Simulation summary

r²SCAN gives barium strontium yttrium oxide (Ba2SrYO4) (space group P2/m) (remark: metallic, and in good metals electrons carry most of the heat) a bulk/shear modulus ratio of 1.77, a longitudinal sound velocity v_L of 5.34 km/s, a shear-wave speed c_s of 3.03 km/s, a mean acoustic wave velocity of 3.37 km/s, a Debye temperature θ_D of 384 K and an amorphous limit of the lattice thermal conductivity of 0.93 W/(m K).